DFT results

At the r2SCAN level, Ni2Cu2Sn3 (space group Amm2) shows a lowest Γ-point phonon frequency excluding acoustic modes (imaginary reported as negative) of 51.28 cm⁻¹.

According to PBEsol, MgLuCu2 (space group P4/mmm) has a lowest Γ-point phonon frequency excluding acoustic modes (imaginary reported as negative) of 111.4 cm⁻¹.

At the LDA level, TePCl (space group P3m1) shows a lowest Γ-point phonon frequency excluding acoustic modes (imaginary reported as negative) of 112.9 cm⁻¹.

At the PET-OMat-S (machine-learned potential) level, ordered Mg0.6Hg0.4S0.8Se0.2 (space group I-4m2) shows a lowest Γ-point phonon frequency excluding acoustic modes (imaginary reported as negative) of 17.14 cm⁻¹.

According to SevenNet-l3i5 (machine-learned potential), Fe2Pt3Pd7 (space group C2/m) has a lowest Γ-point phonon frequency excluding acoustic modes (imaginary reported as negative) of 62.66 cm⁻¹.

According to PET-OMat-S (machine-learned potential), TaFe2Al (space group P4/mmm) (on the lattice of VFe2Al) has a lowest Γ-point phonon frequency excluding acoustic modes (imaginary reported as negative) of 173.8 cm⁻¹.

At the SevenNet-l3i5 (machine-learned potential) level, SrMgAg4Sn2 (space group R-3m) shows a lowest Γ-point phonon frequency excluding acoustic modes (imaginary reported as negative) of 17.57 cm⁻¹.

At the SevenNet-l3i5 (machine-learned potential) level, CdCu3O4 (space group R-3m) shows a lowest Γ-point phonon frequency excluding acoustic modes (imaginary reported as negative) of -215.1 cm⁻¹.

According to PET-OMat-S (machine-learned potential), LiYbAg2P2 (space group P-3m1) has a lowest Γ-point phonon frequency excluding acoustic modes (imaginary reported as negative) of 64.34 cm⁻¹.

At the PBEsol level, YGa3Al2N6 (space group C222) shows a lowest Γ-point phonon frequency excluding acoustic modes (imaginary reported as negative) of 149.5 cm⁻¹, a mean high-frequency relative permittivity of 5.924 and a direction-averaged n(0) of 2.434.

According to PBEsol, NaNCO (space group R3m) (at 12 GPa) has a lowest Γ-point phonon frequency excluding acoustic modes (imaginary reported as negative) of 173.5 cm⁻¹, a mean high-frequency relative permittivity of 2.445, a direction-averaged n(0) of 1.563 and a linear birefringence (e-ray index minus o-ray index) of 0.272. In the lab, NaNCO (F5_1 type, R3m) at ambient pressure shows a refractive index of 1.627 (at 589 nm, along c).

At the EAM (force field) level, cubic TiAl3 shows a lowest Γ-point phonon frequency excluding acoustic modes (imaginary reported as negative) of 230.9 cm⁻¹.

According to PET-OMat-S (machine-learned potential), Co6Al2BC (space group R-3m) has a lowest Γ-point phonon frequency excluding acoustic modes (imaginary reported as negative) of 73.29 cm⁻¹.

According to LDA, LaOs2Cd2C (space group P4/mmm) has a lowest Γ-point phonon frequency excluding acoustic modes (imaginary reported as negative) of 55.78 cm⁻¹.

According to PET-OMAD-S (machine-learned potential), HfTa (space group Pm-3m) (-2.25% biaxial strain in the (001) plane) has a lowest Γ-point phonon frequency excluding acoustic modes (imaginary reported as negative) of 139.0 cm⁻¹.

At the PET-OMAD-S (machine-learned potential) level, Ge2Si9C5 (space group R3m) shows a lowest Γ-point phonon frequency excluding acoustic modes (imaginary reported as negative) of 40.00 cm⁻¹.